Calculated properties

Formula; Symmetry; Functional; Remark; ΔHf [eV per atom]
orthorhombic Ga5P3Se3; Pmm2; PET-MAD-S 1.6 (machine-learned potential); -; -0.60
rhombohedral intermetallic Mg2RhAl3; R-3m; PET-MAD-S 1.6 (machine-learned potential); -; -0.46
Mn2B2Al MAB phase; -; DFT-r2SCAN; doubtful: it includes the strain energy of another functional's geometry; -0.34
orthorhombic HfNAt; Pmmn; vdW-DF2; -; -1.51
FeCo4Pt; P6/mmm; DFT-r2SCAN; -; -0.08
Pt3Cu4; R3m; DFT-PBEsol; -; -0.08
monoclinic Mg2Sb2O7; C2/m; DFT-PBEsol; -; -1.89
rhombohedral erbium nickel oxide (ErNiO2); R-3m; DFT-PBEsol; "not the ground state; doubtful: the run may have ended in a false, metastable or unconverged electronic or spin state"; -2.10